DFT results

## MgCd2HgS4 (Amm2)
r2SCAN results
harmonic mean of the directional hole effective masses: 0.371 m_0